1. Si(100)-(2×1), with one F on each dimer atom, etch step F2(g) → F (on a further Si) + F (on a further Si and its neighbour Si), with the surface's Si-Si parted (the first reaction of F2 near the C-Si dimer bond of (*Si)2(*SiF)CF; C in place of the reacting Si atom), 1.18 nm² cell: HSE06-D3(BJ)//r2SCAN+rVV10 (remark: not checked against measurements) adsorption energy E_ads before reaction (negative = exothermic) -0.06 eV, E(product) − E(separated reactants) -5.78 eV